First-principles data

Calculations on Ba2MgAg6Al in R-3m with r²SCAN yield an atomic volume of 26 Å³/atom.